Simulation summary

At the r2SCAN+U level, YCu3O6H6Cl3 (P-3m1) shows a field gradient Vzz (O) of 9.18 ×10²¹ V/m², a field gradient's asymmetry (O) of 0.79, a quadrupole coupling size (O) of 5.68 MHz, a highest NQR line (O) of 1.56 MHz, a field gradient Vzz (H) of 3.83 ×10²¹ V/m² and a field gradient's asymmetry (H) of 0.04.

At the r²SCAN level, HfAg2TeO6 (Fm-3m) shows an energy of formation of -1.58 eV/atom.

According to r²SCAN, GaFrGe (P-6m2) has a nearest neighbours (Ga–Ge) of 2.47 Å and a nearest neighbours (Fr–Ga) of 4.02 Å.

At the r²SCAN level, Sn-119 Mossbauer data on SnPd4Zr (Cmmm) shows an isomer shift against CaSnO3 or SnO2 (Sn) of 1.33 mm/s, a quadrupole splitting (Sn) of -0.34 mm/s, a field gradient Vzz (Sn) of 4.00 ×10²¹ V/m² and a field gradient's asymmetry (Sn) of 0.35.

At the r²SCAN level, AlMnCrTi (F-43m) shows a net moment of 0.62 μB/atom.

At the r2SCAN+rVV10 level, Pt2SbTe3 (P-3m1) shows a mean Bader charge (Pt) of -0.57 e, a mean Bader charge (Sb) of 0.47 e and a mean Bader charge (Te) of 0.23 e.

At the r2SCAN+U+rVV10 level, KMgTiBr6 (Cc) shows a Curie Weiss temperature of 0.40 K.

According to r²SCAN, InNb2S4 (Imm2) has an energy of formation of -1.14 eV/atom.

According to r2SCAN+rVV10, La3BaTe4 (Cmmm) has an elastic constant (C44) of 13.3 GPa, an elastic constant (C55) of 61.9 GPa and an elastic constant (C66) of 13.6 GPa.

At the r2SCAN+rVV10 level, ZrBaAs2 (R-3m) shows a mean Bader basin volume (Ba) of 26.8 Å³, a mean Bader basin volume (Zr) of 15.1 Å³ and a mean Bader basin volume (As) of 32.4 Å³.

At the HSE level, SnRbCs2Sb2 (Ibam) shows a calculated band gap of 0.00 eV.

At the r²SCAN level, cesium zirconate (Cs2ZrO3) (Cmcm) shows an electron density of states mass of 1.0 m_e, an effective density of conduction states at 300 K of 2.6e+19 per cm³, a distance to the next conduction band of 0.50 eV, a hole mass of 4.0 m_e, a hole density of states mass of 7.8 m_e and an effective density of valence states at 300 K of 5.5e+20 per cm³.

At the r²SCAN level, GaNbRh2 (P4/mmm) (remark: metallic, and in good metals electrons carry most of the heat) shows a bulk over shear modulus of 2.20, a longitudinal sound speed of 5.92 km/s, a transverse sound speed of 3.15 km/s, a mean sound speed of 3.52 km/s, a Debye temperature of 429 K and a minimum lattice thermal conductivity of 1.1 W/(m K).

According to r²SCAN, TiZr2HfN4 (P2/m) has a field gradient Vzz (Hf) of 2.27 ×10²¹ V/m², a field gradient's asymmetry (Hf) of 0.42, a quadrupole coupling size (Hf) of 185 MHz, a highest NQR line (Hf) of 39.0 MHz, a field gradient Vzz (Ti) of -0.21 ×10²¹ V/m² and a field gradient's asymmetry (Ti) of 0.25.

According to r2SCAN+U, RuCrCa2O6 (C2/m) has a net moment of 0.00 μB/atom.

According to r²SCAN, Zn3PdTi8 (P4/mmm) has a unscreened plasma energy of free electrons of 3.34 eV, a least unscreened plasma energy over polarisations of 2.12 eV, a lowest plasmon of 15.30 eV, a plasmonic quality −ε1/ε2 at 633 nm of 0.03, a sunlight absorbed by an opaque piece of 42 % and a daylight through a 10 nm film of 19 %.